the (010) SnGe₂C₃ surface (Imm2, No. 44) (H-terminated 15.0 Å slab) was studied in PBE, where its electron affinity (EA) equals 2.64 eV.